{"compound": "SnAgTi", "space_group": "P63/mmc, #194", "method": "DFT-r2SCAN", "CIELAB lightness L*": 74, "CIELAB a*": 2, "CIELAB b*": 0.00, "CIE 1976 a,b chroma": 2}
{"compound": "GaCoMg", "space_group": "Pmmm, #47", "method": "DFT-r2SCAN", "CIELAB lightness L*": 78, "CIELAB a*": 1, "CIELAB b*": 9, "CIE 1976 a,b chroma": 9}
{"compound": "GaInRh4Sc2", "space_group": "P4/mmm, #123", "method": "DFT-r2SCAN", "CIELAB lightness L*": 72, "CIELAB a*": 13, "CIELAB b*": 0.00, "CIE 1976 a,b chroma": 13}
{"compound": "Ga4RhY", "space_group": "Pmma, #51", "method": "DFT-r2SCAN", "CIELAB lightness L*": 81, "CIELAB a*": 0.00, "CIELAB b*": 0.00, "CIE 1976 a,b chroma": 0.00}
{"compound": "Sc3Ni2Ge3", "space_group": "Cmcm", "method": "DFT-r2SCAN", "CIELAB lightness L*": 74, "CIELAB a*": 0.00, "CIELAB b*": 3, "CIE 1976 a,b chroma": 3}
{"compound": "TiTaMnRu", "space_group": "F-43m", "method": "DFT-r2SCAN", "CIELAB lightness L*": 83, "CIELAB a*": -1, "CIELAB b*": -1, "CIE 1976 a,b chroma": 2}
{"compound": "ordered Ba0.5Ca0.5Pd5", "space_group": "Pmmm, #47", "method": "DFT-r2SCAN", "CIELAB lightness L*": 81, "CIELAB a*": 2, "CIELAB b*": 2, "CIE 1976 a,b chroma": 3}
{"compound": "PtPdRhFe", "space_group": "I-4m2, #119", "method": "DFT-r2SCAN", "CIELAB lightness L*": 85, "CIELAB a*": 1, "CIELAB b*": -1, "CIE 1976 a,b chroma": 1}